Calculated properties

We ran RPBE//rev-vdW-DF2 on cyclic CH2CH2CH2CH2CH2 adsorbed on Si-terminated NbSi2(10-12) (remark: the same calculation in rev-vdW-DF2 missed its lab check) and found that its adsorption energy (negative if bound) is 0.23 eV and its formation energy (against CH4(g) and H2(g)) is 4.34 eV. When breithauptite (nickel monoantimonide) [P6_3/mmc, no. 194] is calculated with RPBE + Boltzmann transport (remark: the same calculation in r2SCAN missed its lab check), the phonon-limited resistivity at 373 K (along a) is 12.8 μΩ cm, the phonon-limited resistivity at 373 K (along c) is 16.6 μΩ cm and the phonon-limited resistivity at 373 K (averaged over directions) is 13.9 μΩ cm. When gaseous CHFCl2 (name: dichlorofluoromethane) is calculated with B2GP-PLYP-D3(BJ)//ωB97X-D3(BJ) (remark: not checked against measurements), the adiabatic electron affinity (the anion is in loosely held pieces) is 0.77 eV. When PtSn4-type IrSn4 (relaxed using the r2SCAN functional, c the shortest axis and b the longest) is calculated with r²SCAN with spin–orbit coupling + Boltzmann transport with a constant relaxation time (remark: the same calculation in r2SCAN missed its lab check on Hall coefficients for a constant mean free path), the ordinary weak-field Hall coefficient at 295 K (negative if electron-like) (field along a) is 1.62 ×10⁻¹⁰ m³/C, the ordinary weak-field Hall coefficient at 295 K (negative if electron-like) (field along b) is 7.07 ×10⁻¹⁰ m³/C, the ordinary weak-field Hall coefficient at 295 K (negative if electron-like) (field along c) is 1.96 ×10⁻¹⁰ m³/C and the ordinary weak-field Hall coefficient at 295 K (negative if electron-like) (averaged over directions) is 3.55 ×10⁻¹⁰ m³/C. When the gas-phase reaction WF6(PMe3) → WF6 + PMe3 is calculated with PBE0-D3(BJ) (remark: this method missed its lab check), the bond dissociation enthalpy at 298 K is 65.8 kJ/mol and the reaction entropy at 298 K and 1 bar is 150 J/(mol K). We ran DFT (r2SCAN) on an O atom (bonded to 1 In, 1 Ga and 2 Zn; 3.21 Å from the defect) at interstitial H (charge -1; as a hydroxyl; nearest metals Zn at 2.5 Å, Zn at 2.6 Å, Ga at 2.9 Å, In at 3.4 Å and Ga at 3.5 Å) in non-crystalline In–Ga–Zn oxide with [In]:[Ga]:[Zn] = 1:1:2 (remark: not checked against measurements; a learned potential made the glass; metals trap two of the electrons, and in HSE06 such forms are almost never as stable as charge +1; without the cell's charged background, about 0.2 eV higher per unit of positive charge; with the core hole its sign may differ) and found that its initial-state O 1s binding-energy shift (relative to its element's mean in the defect-free film) is -0.08 eV and its initial-state O 1s binding-energy shift (relative to the same atom without the defect) is 0.04 eV. When Al(C2H5)2Cp adsorbed on Al/Rh-terminated RhAl(110) is calculated with r²SCAN+rVV10//rev-vdW-DF2 (remark: the same calculation in rev-vdW-DF2 missed its lab check on binding energies), the harmonic free energy of adsorption at 10 Pa (200 °C) is -1.40 eV, the harmonic free energy of adsorption at 10 Pa (300 °C) is -1.06 eV and the harmonic free energy of adsorption at 10 Pa (400 °C) is -0.72 eV. When OH⁻ attack on SiH2(GeH3)–H (molecular model of SiGe) in water with rupture of the Si–H bond (3 additional explicit water molecules, 1 M etchant, associative pathway, not the lowest path found) is calculated with ωB97M-V/C-PCM//B3LYP-D4 (remark: this method missed its lab check), the Gibbs energy barrier at 25 °C (largest rise from the reactants or any minimum reached first) is 77.4 kJ/mol. We ran r²SCAN+rVV10 on the reaction O-H* + AlCl3 → O-AlCl2* + HCl on amorphous SiO2 with 4.1 OH/nm² (supercell area of 1.45 nm²) (remark: this method missed its lab check on barriers; one patch of a glass that a learned potential made; the adsorbed and transition states count from slightly different forms of the surface; the slab has a lower form) and found that its activation barrier (from the adsorbed state) is 0.68 eV. When an Al atom (in C2H6Al; bonded to 2 C, and to 2 N of the surface) of the adsorbed product of the step N-H* + AlMe3 → N-AlMe2* + CH4 on AlN(10-10) with one NH2 adsorbed at each top-layer Al site and one H at each top-layer N site (surface coverage 1.08 nm⁻²) is calculated with PBEsol ΔSCF on r²SCAN+rVV10 geometries (remark: its lab check passed, but had no case like this; the product may have lower forms), the core-level Al 2p3/2 binding-energy shift (relative to the substrate's own line) is -0.18 eV. We ran r²SCAN-D4//ωB97X-D3(BJ) on cleavage of the Zr(O)H–H bond in gas-phase Zr(O)H2 (remark: not checked against measurements) and found that its bond dissociation energy at 0 K is 2.85 eV. We ran ωB97X-D3(BJ) on gas-phase abstraction from TiF4 by atomic hydrogen to form TiF3 and HF and found that its activation entropy at 298 K and 1 bar (from separated reactants, doublet path) is -76.7 J/(mol K) and its zero-point contribution to the activation enthalpy (from separated reactants, doublet path) is 8.1 kJ/mol. We ran hybrid DFT (HSE06) on Zn/Nb co-substituted wurtzite GaN with cation-site fractions of 8.33% Zn and 4.17% Nb (fully relaxed, single Ga42Zn4Nb2N48 SQS) (remark: not checked against measurements) and found that its electromechanical coupling kt² is 1.8 %. We ran PBE0-D3(BJ)//ωB97X-D3(BJ) on the gas-phase dissociation W(iPr)F5 → W(iPr)F4 + F (remark: not checked against measurements) and found that its bond dissociation energy at 0 K is 4.23 eV. When Y on Al's site in θ-CuAl2 [I4/mcm] is calculated with DFT (PBEsol) (remark: not checked against measurements), the change in formation energy at a hydrostatic volume change of -1.5% is 135 meV, the change in formation energy at a hydrostatic volume change of +1.5% is -130 meV, the change in formation energy at -2% biaxial strain in the (001) plane is 56 meV, the change in formation energy at +2% biaxial strain in the (001) plane is -15 meV, the change in formation energy at -1% strain under uniaxial stress along [100] is 4 meV and the change in formation energy at +1% strain under uniaxial stress along [100] is -1 meV. When a surface Si atom (bonded to 4 Ni and Si, and to C of the adsorbate; level with the adsorbate-free surface's top heavy atom) beside intact adsorbed acetic acid on clean NiSi(010) (Pnma setting, b the shortest axis) (surface coverage 0.89 nm⁻²) is calculated with r²SCAN+rVV10 (remark: the thin slab distorts; the surface is metastable, as it has a lower form; at best metastable, as a reacted form is lower), the shortest bond length Si-Ni is 2.31 Å, the longest bond length Si-Ni is 2.35 Å, the bond length Si-Si is 2.55 Å and the bond length Si-C (to the adsorbate) is 1.99 Å.